First-principles data

Task: estimate the r2SCAN with half a core hole result for an O atom (neighbours Ga at 1.89 Å (which has 5 O), In at 2.17 Å (6 O), In at 2.24 Å (6 O), In at 2.36 Å (6 O)) in InGaZnO4 quenched into the amorphous state at 3 K ps⁻¹ (defect-free, melt-quenched sample 4, broadened by 1 eV, energy scale aligned to the experimental peak of ZnO) (remark: not checked against measurements; a learned potential made the glass).
Answer: peak cross-section of the O K-edge absorption (1st of 2 peaks) 1.02 Mb and peak cross-section of the O K-edge absorption (2nd of 2 peaks) 1.17 Mb